Simulation summary

Formula, System, Functional, Remark, Transition-state energy relative to the separated reactants [eV]
amorphous InGaZnO4 with 6.9 OH/nm², "reaction O-H* + Hf(NMe2)4 → O-Hf(NMe2)3* + HNMe2 (Hf(NMe2)4 = tetrakis(dimethylamido)hafnium), 1.16 nm² cell", r2SCAN+rVV10, this method missed its lab check on barriers; a lower path may exist; one patch of a glass that a learned potential made; the slab has a lower form, -1.98